According to SG4, Sr2Zn2HgAl [P-6m2] (remark: doubtful: the cell and its end members may not have kept one structure) has a mixing energy relative to Sr2Zn3Al and Sr2Hg3Al in the P-6m2 structure of -6.524 meV atom⁻¹.